Calculated properties

crystal  symmetry  method  static relative permittivity  experimental value
Li2Mg3Si2  R3m  r2SCANh  22.3  -
In2W3O12  Pbcn  hybrid DFT (HSE06)  5.6  -
Li2MoO4  R-3  DFT (r2SCAN)  5.3  static permittivity 5.61 (ceramic, microwave, cold sintered, 95.7% dense)
Sr4V4O11  Pm  r2SCAN+U, with HSE06's ε∞  32.6  -
ZnNi3B4O10  P1  r2SCAN+U, with HSE06's ε∞  8.0  -
Li4FeSbO6  C2  r2SCAN+U, with PBEsol+U's ε∞  17.8  -
MgHgSnSiP4  I-4  r2SCANh  12.7  -
otavite (CdCO3)  R-3c  DFT (r2SCAN)  9.8  -
LaAgO2  R-3m  r2SCANh  11.1  -
m-HfO2  -  r2SCANh  17.0  static permittivity 18 (monoclinic, 298 K, approximate)
β-Al2TiO5  -  hybrid DFT (HSE06)  14.5  -
ZnSb2O4  P42/mbc  HSEsol  10.9  -
Mg4ZnSe5  Cmc21  HSEsol  7.2  -
YPtF7  P21  r2SCAN0  5.7  -
Magnéli phase V4O7  -  PBEsol+U  28.6  -
brownmillerite Ba2In2O5  -  r2SCANh  13.8  -
ZrSn2O6  P42/mnm  DFT (r2SCAN)  15.8  -
Zr3TiGe4O12  Pm  r2SCANh  17.3  -
BaBe3O4  P-62c  hybrid DFT (HSE06)  8.1  -
Ba3CrO6  Cmc21  DFT (r2SCAN)  11.2  -
Li2Cr(CO3)(PO4)  P21  r2SCAN+U, with HSE06's ε∞  6.5  -
TiGe2O6  C2/c  r2SCANh  10.2  -
MgZn3Se4  I-42m  r2SCANh  8.4  -
CsRb2LuTe3  C2/m  HSEsol  7.2  -